Calculations on the SiH2Cl–H bond-breaking step SiH3Cl* → SiH2Cl* + H* on Si-terminated Mo3Si(110) with 3.7 PF3 nm⁻² preadsorbed (1.35 nm² cell) with rev-vdW-DF2 (remark: the layer rearranges into a higher form than its reference, and a lower one may exist) yield a breaking Si-H bond distance at the TS of 2.39 Å, a ν_imag of the transition state (magnitude, slab frozen) of 473 1/cm, a net charge on the adsorbate at the saddle point (Bader partitioning) of -0.49 e and a ZPVE correction to the forward barrier height of -0.07 eV. With r2SCAN+rVV10, we obtain for HBr on the fully Ge–H terminated Ge(111) surface (coverage 0.80 per nm², intact) a Bader net charge on the adsorbed molecule or its fragments of -0.03 e and a VL shift upon adsorption of 0.24 eV.